DFT results

At the DFT-r2SCAN level, Co1 Ni2 Ta1 in Amm2 (+3% equibiaxial strain in (001), other strain components zero) shows a density of states within about 0.2 eV of the Fermi energy of 0.435 states/eV per atom, an E_strained − E_unstrained of 35.47 meV atom⁻¹ and a mean biaxial stress (tension positive) of 15.03 GPa.
At the optB88-vdW level, Co2NiRuAl4 in Pmm2 shows a density of states within about 0.2 eV of the Fermi energy of 0.363 states/eV per atom, a spin polarisation near the Fermi level of 7.84 % and a maximum local spin moment of 0.206 Bohr magnetons.
According to PBEsol+SOC, Dy1 Li2 Pb1 in Fm-3m (with the lattice vectors of DyPd2Pb) has a density of states within about 0.2 eV of the Fermi energy of 1.878 states/eV per atom, a maximum local spin moment of 4.382 Bohr magnetons and a largest orbital moment magnitude on any atom of 3.176 Bohr magnetons.
At the rVV10 level, Ru1 Y1 Zn4 in F-43m shows a density of states within about 0.2 eV of the Fermi energy of 0.643 states/eV per atom, a GH of 55.57 GPa, a polycrystalline Young's modulus (Hill) of 142.5 GPa, a c11 of 181.5 GPa, a c12 of 72.63 GPa and a c44 of 56.33 GPa.
At the DFT-PBEsol level, ordered Sn1.5Si1.5C in P3m1 shows a density of states within about 0.2 eV of the Fermi energy of 0.323 states/eV per atom.
At the DFT-HSE06 level, V7Ir in I4/mmm shows a density of states within about 0.2 eV of the Fermi energy of 0.675 states/eV per atom.
At the DFT (LDA) level, Hg1 Pd7 in Fm-3m (remark: doubtful) shows a density of states within about 0.2 eV of the Fermi energy of 1.663 states/eV per atom.
According to DFT-PBEsol, Zr3Ir2Cu in Cmmm has a density of states within about 0.2 eV of the Fermi energy of 0.644 states/eV per atom.